DFT results

HSEsol run on Mn3Al2Si [Cmmm, no. 65], on the lattice of Mn3Al2Ge finished: theoretical band gap = 0.0 eV
LDA+U run on CsMnCl3 [Pm-3m] finished: net magnetic moment = 0.0 μB/atom
WC run on L10 AuCu, +0.8% uniaxial strain along [110] finished: theoretical band gap = 0.0 eV
SevenNet-l3i5 (machine-learned potential) run on NiAg5 [Cmmm, no. 65] finished: lowest optical phonon at the zone centre (negative if imaginary) = 92.83 cm⁻¹
EAM (force field) run on Pt7Co4 [P-1, no. 2] finished: bulk modulus = 264 GPa
DFT-r2SCAN run on Rh2CuNiAl2 [Fmm2, no. 42] finished: volume = 15 Å³/atom
vdW-DF2 run on Cs2TlBr3 [Immm, no. 71] finished: bulk modulus = 17 GPa
WC run on SrPbSn2O6 [I-42m], -1.5% biaxial strain in the (100) plane finished: hole mass (harmonic mean over directions) = 1.441 m_e